Crystal	Space group	Case	Functional	Remark	Result
cubic Sc3Si	Pm-3m, #221	at the lattice parameters of Sc3Ga	mBEEF	-	near-Fermi-level density of states (DOS, window half-width ≈ 0.2 eV) 1.901 states/eV per atom; average Fermi velocity 2.161 10⁵ m/s
tetragonal AuNiRhTa	I-4m2, #119	-	MACE-MPA-0 (machine-learned potential)	without LO-TO splitting	top zone-centre optical mode 195 cm^-1
trigonal Pt2S2Se4Ti	P3m1, #156	-	GFN1-xTB (tight binding)	doubtful: it relaxed to a cell whose proportions differ from the given one's by over 8%	V/N 18 Å3/atom
triclinic As2B4GaP2Sb	P1, #1	-	DFT-PBEsol	-	V/N 15 Å3/atom
hexagonal Au5Ti	P-62m, #189	-	DFT-PBEsol	without LO-TO splitting	top zone-centre optical mode 200 cm^-1
tetragonal ordered AlP0.25As0.5Sb0.25	P-42m, #111	-	GAM	-	calculated Eg 0.9 eV
rhombohedral BaS3Sn	R-3c, #167	-	PBEsol+D3	-	V/N 25 Å3/atom
monoclinic ordered Mg0.8Zn0.2S0.2Se0.2Te0.6	Cm, #8	-	hybrid DFT (HSE06)	-	heat of formation -1.1 eV atom⁻¹
NiPtAg2O4	P2/m	+3% uniaxial strain along [010], other dimensions held	PET-OMat-S (machine-learned potential)	-	frequency of the lowest Γ-point optical mode (negative values denote imaginary frequencies) 10.89 cm^-1
tetragonal Ag5AuCu2	I4/mmm, #139	-	HSE12s	-	near-Fermi-level density of states (DOS, window half-width ≈ 0.2 eV) 0.235 states/eV per atom
rhombohedral ordered Mg0.25Hg0.5Zn0.25Se	R3m, #160	uniaxial strain ∥ [0001]: +2.4%, transverse dimensions constant	HISS+SOC	-	calculated smallest direct gap 1.087 eV; elastic strain energy 4.531 meV/atom; axial stress under uniaxial loading (tensile positive) 2.270 GPa
tetragonal AuPd2Zn3	P4/mmm, #123	+1.5% isotropic strain within the (001) plane	DFT (r2SCAN)	-	lattice strain perpendicular to the (001) planes -2.625 %
monoclinic ordered Cd0.5Hg0.5S0.5Te0.5	Cm, #8	sheared by +2.4% between the [010] and [001] axes	PET-OMAD-S (machine-learned potential)	-	frequency of the lowest Γ-point optical mode (negative values denote imaginary frequencies) 19.84 cm^-1
tetragonal AgCu2Pt	I4/mmm, #139	-	hybrid DFT (HSE06)	doubtful: it includes the strain energy of another functional's geometry	heat of formation -0.1 eV atom⁻¹
trigonal Ge2PbSi5	P3m1, #156	-	DFT-PBEsol	-	near-Fermi-level density of states (DOS, window half-width ≈ 0.2 eV) 0.214 states/eV per atom; Hill shear modulus 31.57 GPa; polycrystalline Young's modulus (Hill) 82.64 GPa; c11 116.2 GPa; c12 55.72 GPa; c13 44.65 GPa
orthorhombic B4Ir4LaLuN2	Cmmm, #65	-	DFT (r2SCAN)	-	near-Fermi-level density of states (DOS, window half-width ≈ 0.4 eV) 0.170 states/eV per atom; frequency of the highest optical mode at Γ in the computed cell 1142 cm^-1
tetragonal BaN2Ti	P4/nmm, #129	at the lattice parameters of BaHfN2	RS-DDH	-	calculated Eg 1.9 eV
monoclinic ordered BaI0.5Cl1.5	Cm, #8	-	rVV10	-	heat of formation -2.6 eV atom⁻¹
trigonal ordered Hg0.25Cd0.75S0.5Te0.5	P3m1, #156	-	DFT-PBEsol	-	Hill shear modulus 14.13 GPa; polycrystalline Young's modulus (Hill) 38.60 GPa; c11 67.85 GPa; c12 40.02 GPa; c13 34.29 GPa; c33 80.51 GPa
CsLiCdO2	P3m1	-	r2SCAN+D4	doubtful: it includes the strain energy of another functional's geometry	heat of formation -1.4 eV atom⁻¹
HfS2	Pca21	-	DFT-PBEsol	-	heat of formation -1.5 eV atom⁻¹
tetragonal RhVZr2	P4/mmm, #123	-	optPBE-vdW	-	heat of formation -0.4 eV atom⁻¹
ZrIr2Zn	P4/mmm	+1.5% biaxial strain in the (110) plane, other dimensions held	HSE12s	-	calculated Eg 0.0 eV
cubic FeLuO6Sr2	Fm-3m, #225	-	HSEsol	not the ground state; doubtful	hole effective mass mh* harmonically averaged over directions 1.330 m0